Computed values

## Ti6NO in P-31c
BEEF-vdW results
average DOS within approximately ±0.4 eV of the Fermi level: 0.737 states/eV per atom